When trigonal CrAgCs2Cl6 [P-3m1, trigonal] (+2% uniaxial deformation along [11-20], cell otherwise fixed) is calculated with DFT-PBE, the maximum site-projected spin moment is 2.867 Bohr magnetons, the total energy per atom referenced to zero strain is 0.482 meV/atom and the stress along the uniaxial loading direction (positive for tension) is 0.353 GPa. When tetragonal CuRuLa2Sb4 [P-4m2, tetragonal] ((100)-plane biaxial strain: +1%, cell clamped out of plane) is calculated with DFT-PBEsol, the net magnetic moment μ is 0.00 μ_B/atom. When SnWS2Se2 [P2/m] is calculated with DFT (LDA) (remark: doubtful: it includes the strain energy of another functional's geometry), the formation enthalpy is -0.41 eV/atom. When orthorhombic ordered SnS1.5Se0.5 [Pmc2_1, orthorhombic] is calculated with DFT (LDA), the conduction-band effective mass is 0.29 m0. We ran DFT-PBEsol on K2BiSbTe4 [C2/m] and found that its ρ_calc is 5.401 g/cc, its mean nearest-neighbour (NN) spacing is 3.185 Å, its lattice parameter along the a axis is 16.57 Å, its lattice parameter b is 4.469 Å, its unit cell dimension c is 7.725 Å and its cell angle beta (conventional cell) is 98.86 degrees. When monoclinic GaAlIn2Sc2N6 [Cm, monoclinic] is calculated with DFT-PBE, the lattice parameter along the a axis is 5.944 Å, the lattice parameter b is 10.35 Å, the unit cell dimension c is 10.76 Å, the ρ_calc is 5.022 g/cc, the mean nearest-neighbour (NN) spacing is 2.006 Å and the cell angle beta (conventional cell) is 90.17 degrees. When cubic ordered Mg0.75Zn0.25Te [P-43m, cubic] (-1% (111) biaxial strain) is calculated with PBE0@PBE, the calculated band-gap energy is 3.29 eV. When trigonal ordered SnZrS0.5Se3.5 [P3m1, trigonal] is calculated with DFT-PBEsol (remark: doubtful: the gap is so narrow that the bands may be inverted), the orientationally averaged effective hole mass (harmonic average) is 0.264 m0. We ran DFT (r2SCAN) on monoclinic MnCr2Ba3O9 [C2, monoclinic] and found that its maximum site-projected spin moment is 2.840 Bohr magnetons. We ran PBE+D3(BJ) on monoclinic ordered SbPSe1.5Te1.5 [Pm, monoclinic] (fixed Sb2As2Se3Te3 cell) and found that its mean nearest-neighbour (NN) spacing is 2.606 Å and its average first-shell bond length around the P site is 2.551 Å. We ran DFT-PBE on tetragonal ordered Ge0.25Si0.75O2 [P-4, tetragonal] and found that its calculated band-gap energy is 5.61 eV. We ran DFT-PBEsol on rhombohedral SrGeCO [R3m, rhombohedral] and found that its ρ_calc is 4.286 g/cc, its mean nearest-neighbour (NN) spacing is 2.091 Å, its lattice parameter along the a axis is 3.648 Å, its unit cell dimension c is 18.99 Å and its average distance from the Sr site to its 4 nearest neighbors is 2.506 Å. When Sc2Se2Te [I-4m2] is calculated with DFT (LDA) (remark: without LO-TO splitting), the highest phonon wavenumber at q = 0 (without LO–TO splitting) is 302 cm-1. We ran DFT-PBEsol on Ni2GeSi [P21/m] (-1% biaxial strain in the (001) plane) (remark: doubtful) and found that its total energy per atom referenced to zero strain is 2.328 meV/atom. We ran DFT-PBEsol on triclinic FeGe2Te2Se [P1, triclinic] (remark: not the ground state) and found that its calculated band-gap energy is 0.00 eV. We ran hybrid DFT (HSE06) on cubic SnYb3O [Pm-3m, cubic] and found that its calculated band-gap energy is 0.00 eV.